LuK3H2F4 (C2/m, monoclinic) by DFT (PBEsol) → shear modulus (VRH average) 12.43 GPa, isotropic Young's modulus in the Voigt–Reuss–Hill (VRH) scheme 32.13 GPa, Poisson's ratio (Hill) 0.293, v_L (polycrystal) 3.594 km/s, S-wave velocity of the polycrystalline material 1.945 km/s
ordered Al0.2Ga0.8P0.2As0.8 (R3m, rhombohedral) by r2SCAN-L → average electron effective mass 0.08 m0
NbZr2Ge2 (P4/mbm, tetragonal) by DFT (r2SCAN) → DOS within ~0.2 eV of E_F 0.444 states/eV per atom
CBr2OS (P2_1/c, monoclinic), in the unit cell of CCl2OS by DFT-LDA → calculated band gap 2.06 eV
Hg4SSe2Te (I-42m) by DFT (PBEsol) → formation enthalpy -0.21 eV atom⁻¹
Nb2ZrSeTe5 (P3m1), +2.4% biaxial strain in the (0001) plane by r2SCAN+D3(BJ) → mean atomic volume 27.8 Å³ per atom
PtCsF6 (R-3m, rhombohedral), -1% [1-100] uniaxial strain by DFT (PBEsol) → DOS within ~0.2 eV of E_F 1.644 states/eV per atom, E_strain 0.306 meV/atom, uniaxial stress (tension positive) -0.253 GPa
I-copper tungsten sulfide by DFT-LDA → mean atomic volume 19.5 Å³ per atom